Computed values

With HSEsol, we obtain for the (001) ε-iron monosilicide surface (P2<sub>1</sub>3) (4.5 Å thick film) (remark: doubtful) an ionisation energy of 4.91 eV.

Calculations on the (11-20) surface of NiCuAl (P3m1) (4.0 Å film) with GGA-PBE (remark: doubtful: it includes the strain energy of another functional's geometry) yield a specific surface energy of 1.57 J m⁻².

Calculations on the (010) CoNi<sub>3</sub>Si<sub>2</sub> surface (P2<sub>1</sub>/m) (5.5 Å thick film) with GGA-PBEsol yield an average nearest-neighbor distance of 2.278 Å, a film thickness t from the outermost nuclear positions of 3.822 Å and a smallest interatomic separation of 2.231 Å.

With GGA-PBEsol, we obtain for Pb2SnS3 (P21/m) a calculated band gap of 0.17 eV.

Calculations on the (101) surface of Re2B (I4/mcm) (5.2 Å film) with DFT-LDA yield an average nearest-neighbor distance of 2.228 Å, a film thickness t from the outermost nuclear positions of 3.634 Å and a smallest interatomic separation of 2.188 Å.

Calculations on a (0001) film of trisilicon tetranitride (Si<sub>3</sub>N<sub>4</sub>) (ca. 7 Å thick, outermost nitrogen exchanged for phosphorus) with GGA-PBEsol yield a calculated band gap of 1.47 eV.

Calculations on ordered In<sub>0.4</sub>Al<sub>0.6</sub>Sb (R3m) with GGA-PBE yield a calculated direct band gap of 0.334 eV.

With HSE06@PBE, we obtain for the neutral tin vacancy (VSn) (next to 3 S and 3 Se) in a sheet of S<sub>4</sub>Se<sub>2</sub>Sn<sub>3</sub> (simulation box of 27 atoms) a calculated widest DOS gap near the Fermi level E<sub>F</sub> of 1.568 eV and a calculated gap between the highest occupied and lowest unoccupied levels of 1.568 eV.

Calculations on a sheet of trigonal antimony(III) iodide (2 layers thick) with r2SCAN+D3(BJ) yield an average nearest-neighbor distance of 3.014 Å, a vertical distance between the top and bottom atoms of 10.52 Å and a mean spacing of neighbouring layers of 6.964 Å.

With PET-OMat-S (machine-learned potential), we obtain for the (11-20) Ag<sub>2</sub>As<sub>2</sub>Ce surface (P-3m1) (4.4 Å thick film) a specific surface energy of 0.66 J m⁻².

With r2SCAN meta-GGA, we obtain for the neutral silicon vacancy (VSi) (site 6 of 6) in HfSi<sub>8</sub>Ti<sub>2</sub>Zr (Amm2) (simulation box of 36 atoms) an average displacement of first-nearest-neighbor atoms away from the defect site of -0.016 Å and a displacement d<sub>max</sub> of the most displaced host atom of 0.094 Å.

Calculations on the (001) surface of CaGe (Cmcm) (15.7 Å film) with GGA-PBE yield an electronic density of states near the Fermi level (within about 0.2 eV) of 0.230 states/eV per atom.

Measurements on CuInS2 (I-42d) find an ionisation energy of 5.05 eV. With GGA-PBE, we obtain for the (110) facet of roquesite (copper indium disulfide) (3.9 Å thick film) an ionisation energy of 5.39 eV.

Calculations on PdAuSn8 (C222) with GGA-PBEsol yield a cell parameter a of 6.463 Å, a length of lattice vector b of 11.51 Å, a lattice constant c of 6.499 Å, a mass density of 8.607 g/cm3, an average nearest-neighbor distance of 2.794 Å and a smallest interatomic separation of 2.782 Å.

With GGA-PBEsol, we obtain for Co<sub>3</sub>FeNi<sub>3</sub>Pt (P-4m2) a cell parameter a of 3.554 Å, a lattice constant c of 7.063 Å, a mass density of 11.24 g/cm3, an average nearest-neighbor distance of 2.472 Å and an average nearest-neighbor distance around Fe (CN = 12) of 2.477 Å.

When Ag (Fm-3m) is measured, the mean surface energy is 1.14 J/m² (crystal-vapor). With SCC-DFTB (tight binding), we obtain for the (10-10) hcp elemental silver surface (9.9 Å thick film) a specific surface energy of 1.08 J m⁻².